First-principles data

crystal	symmetry	system	theory	near-Fermi-level density of states (DOS, window half-width ≈ 0.4 eV) [states/eV per atom]
Pd5AgP	P4/mmm	-	r2SCAN	0.472
TaW2Mo4	#107	-	r2SCAN	0.434
TaMoS2Se2	P3m1	neutral Mo-on-Se antisite (site 1 of 4), 36-atom cell	rVV10	0.492
Sc3S4	#65	P-for-S substitution (P(S)) (4-fold site), 12.5% P	PBEsol	0.186